First-principles data

crystal  symmetry  functional  remark  highest zone-center phonon [cm-1]
Al1 Ga5 N3 Sb3  Cm, No. 8  MACE-MPA-0 (machine-learned potential)  without LO-TO splitting  505